Calculated properties

ordered Mg0.75Hg0.25S [P-43m, #215], magnesium vacancy (V(Mg)), growth conditions most conducive to defect formation
functional: r2SCAN with HSE06 band edges
remark: further charges may be stable
formation energy in the +4 charge state with the Fermi level at the valence band maximum: -0.27 eV
formation energy in the +3 charge state with the Fermi level at the valence band maximum: 0.17 eV
formation energy in the +2 charge state with the Fermi level at the valence band maximum: 0.46 eV
formation energy in the 0 charge state with the Fermi level at the valence band maximum: 2.48 eV
formation energy in the -1 charge state with the Fermi level at the valence band maximum: 3.73 eV
formation energy in the -2 charge state with the Fermi level at the valence band maximum: 5.53 eV